Si0.5Ge0.5(100)-(2×1), with one Cl on each dimer atom, etch step Cl2(g) → Cl (held as an anion, near the surface but with no covalent bond to it) + Cl (on the site's own Ge and its neighbour Si), with the surface's Ge-Si (the named bond) parted (the first reaction of Cl2 near the Ge-Si dimer bond of (*Si)2(*SiCl)GeCl), at a site where one Si atom starts bonded to Cl at 2.04, Ge at 2.38, Ge at 2.39, Ge at 2.46 Å, 1.22 nm² cell by rev-vdW-DF2//r2SCAN+rVV10 (remark: not checked against measurements; one random arrangement of the alloy) → adsorption energy of the unreacted molecule (negative = exothermic) -0.19 eV, E(product) − E(separated reactants) -0.25 eV
amorphous In-Zn oxide (In:Zn = 1:1), Zn atom (bonded to 4 O; to 5 O without the defect; 2.66 Å from the defect) at an O vacancy holding two H (charge +2; as one H on metal and a hydroxyl; the missing O was bonded to 4 In; nearest metals In at 1.9 Å, In at 2.2 Å, In at 2.3 Å, In at 2.3 Å and Zn at 3.5 Å) by r²SCAN (remark: not checked against measurements; a learned potential made the glass; without the cell's charged background, about 0.2 eV higher per unit of positive charge; with the core hole its sign may differ) → initial-state chemical shift of the Zn 1s binding energy from its mean in the defect-free film 0.38 eV, initial-state Zn 1s core-level binding energy shift relative to the same atom in the defect-free structure 0.16 eV
•N=Si2 center near the interface of Si4O5N2 on Si(001), 3.7 Å into the amorphous Si4O5N2 from interface 2, total charge 0, reaction: N-H → bare N + H on a nearby anion by r2SCAN + transition-state theory with a kT/h prefactor (remark: one path at one site in one model; not checked against measurements) → lg(kf/s⁻¹), ZPE-corrected, at 125 °C -23.3, lg(kf/s⁻¹), ZPE-corrected, at 400 °C -8.3, common logarithm of the zero-point-corrected back-reaction rate in s⁻¹ at 125 °C 9.4, common logarithm of the zero-point-corrected back-reaction rate in s⁻¹ at 400 °C 11.0
amorphous Ga-Zn-O with Ga:Zn = 5:1, O vacancy (charge +1; the missing O was bonded to 3 Ga; nearest metals Ga at 1.9 Å, Ga at 2.1 Å, Ga at 2.4 Å, Ga at 2.4 Å and Ga at 3.2 Å) by r²SCAN (remark: not checked against measurements; a learned potential made the glass; this form is never the stable one in HSE06) → rms EPR linewidth ΔB_rms (whole pattern, In, Ga and H hyperfine structure) 58.3 mT, second-moment width √M2 of the full In, Ga and H ESR hyperfine envelope omitting the nucleus with the largest share of M2 38.8 mT, spin participation ratio (as a fraction of a cell of about 170 atoms) 0.044
polar orthorhombic (Pca21) Hf0.5Zr0.5O2 with Ca on 3.12% of the cation sites and compensating vacancies on 1.56% of the O sites, Zr16Hf15CaO63 SQS supercell, one configuration, matched to the polar phase's (111) plane at +1% biaxial strain, own lowest-energy orientation by r2SCAN+rVV10 (remark: not checked against measurements) → shortest pseudocubic lattice parameter 5.069 Å, intermediate pseudocubic lattice constant 5.099 Å, maximum pseudocubic lattice parameter 5.274 Å
Si(nPr)Cl3 adsorbed on hydroxylated monoclinic HfO2(-111), with 2.3 terminal OH and 2.3 bridging OH per nm², non-dissociative adsorption, θ = 0.76 nm⁻² by r2SCAN+rVV10 (remark: at best metastable, as a reacted form is lower in r2SCAN+rVV10) → shortest Cl_ads–Hf_surf bond distance 2.68 Å, shortest Si_ads–O_surf bond distance 1.71 Å, minimum H-bond length, surface O-H···Cl (H···acceptor distance) 2.24 Å, largest adsorption-induced change in Si-Cl bond length 0.282 Å, largest adsorption-induced change in Si-C bond length 0.016 Å
bulk HfF4 (C2/c), etch reaction HfF4(s) + 2 Hacnac(g) → HfF2(acnac)2(g) + 2 HF(g) (acnac = 4-iminopent-2-en-2-olate) by ωB97M-V//r2SCAN+rVV10 (remark: only r2SCAN+rVV10 has a lab check's verdict) → energy of the overall reaction per atom removed 2.39 eV
gaseous Mo(CO)5(CNMe), name: pentacarbonyl(methyl isocyanide)molybdenum by ωB97M-V//ωB97X-D3(BJ) (remark: far from the other functionals) → vertical ionization energy 7.49 eV
SrZn2 (Imma), r2SCAN structure, axes a < c < b by PBEsol + Boltzmann transport with a constant mean free path (remark: the same calculation in r2SCAN missed its lab check; a component's sign depends on the scattering that is assumed) → ordinary RH at 295 K (H ∥ a, low-field limit, negative if electron-like) -2.44 ×10⁻¹⁰ m³/C, initial slope dρ_H/dB of the ordinary Hall resistivity for B ∥ b at 295 K (negative if electron-like) 0.212 ×10⁻¹⁰ m³/C, ordinary part of the weak-field Hall coefficient at 295 K for H//c (RH < 0 if electron-like) 2.30 ×10⁻¹⁰ m³/C, direction-averaged initial slope dρ_H/dB of the ordinary Hall resistivity at 295 K (negative if electron-like) 0.024 ×10⁻¹⁰ m³/C
a-Ga2O3, O atom (neighbours Ga at 1.76 Å (which has 4 O), Ga at 1.80 Å (4 O)), non-defective cell, melt-quench realization 3, spectrum broadened by 1 eV, photon energies calibrated using the experimental ZnO peak by LAK with a full core hole on r2SCAN geometries (remark: not checked against measurements; a learned potential made the glass) → O K-edge XAS peak cross-section (1st of 4 peaks) 0.94 Mb, maximum cross-section σ_max of O K-edge absorption peak 2 of 4 0.77 Mb, σ_abs at the 3rd of 4 O K-edge peaks 0.40 Mb, O K-edge NEXAFS peak height (absolute cross section, 4th of 4 peaks) 0.41 Mb
clean NiSi(010) surface (indexed in Pnma with b as the shortest axis), C atom (bonded to 2 H, O and C) of intact adsorbed EtOH, surface concentration Γ = 0.89 nm⁻² by RPBE ΔSCF on r2SCAN+rVV10 geometries (remark: not checked against measurements; the thin slab distorts; the surface is metastable, as it has a lower form) → core-level C 1s binding-energy shift (relative to C bonded to 2 H, O and C in gaseous EtOH, after adding the adsorbate-free surface's work function) -0.74 eV
InP (F-43m), in biaxial tension in (100), equal strains in the plane, free along its normal by r²SCAN → biaxial elastic modulus M at small strain 93.0 GPa